Computed values

1. OH-terminated amorphous HfO₂ (6.7 OH nm⁻²), surface O atom (bonded to 3 Hf, and to B of the adsorbate; 3.6 Å below the adsorbate-free surface's top heavy atom) beside intact adsorbed BH3, adsorbed at an areal density of 0.84/nm²: PBEsol ΔSCF on r2SCAN+rVV10 geometries (remark: its lab check passed, but had no case like this; one small patch, and a learned potential made the glass) core-level O 1s binding energy (from the vacuum level of the adsorbate-free surface, calibrated to one measured line) 535.92 eV, core-level O 1s binding-energy shift (relative to the substrate's own line) 1.40 eV
2. α-cristobalite SiO2(101) with 4.9 single silanols per nm², O atom (in C10H28GeO2SbSi2; bonded to C and Ge; accepting an H bond from O; one of 2 alike) of the adsorbed product of the step O-Ge(OEt)3* + Sb(SiMe3)3 → O-Ge(OEt)2(Sb(SiMe3)2)* + SiMe3(OEt) (earlier: Ge(OEt)4 binds at O-H and loses OEt as EtOH), coverage 0.61 per nm²: PBEsol ΔSCF on r2SCAN+rVV10 geometries (remark: its lab check passed, but had no case like this; the product may have lower forms; less sure, as electrons probably drifted into a level that the hole pulls down) core-level O 1s binding energy (from the vacuum level of the adsorbate-free surface, calibrated to one measured line) 537.60 eV, core-level O 1s binding-energy shift (relative to the substrate's own line) -0.34 eV
3. wurtzite ZnO(101̄0) hydroxylated to 3.0 terminal and 3.0 bridging OH plus 3.0 adsorbed H₂O per nm², surface O atom (bonded to H and 3 Zn; donating an H bond to O; 1.7 Å below the adsorbate-free surface's top heavy atom) beside reacted acetic acid (split into C2H3O2 (on Zn) and H (on O)), adsorbed at an areal density of 0.75/nm²: PBEsol ΔSCF on r2SCAN+rVV10 geometries (remark: other products may be lower) core-level O 1s binding energy (from the vacuum level of the adsorbate-free surface, calibrated to one measured line) 536.38 eV, core-level O 1s binding-energy shift (relative to the substrate's own line) 1.33 eV